DFT results

- Si2CGe in P3m1, no. 156, Al_Si center (4-fold site), 1 in 18: PBEsol substitution energy -0.23 eV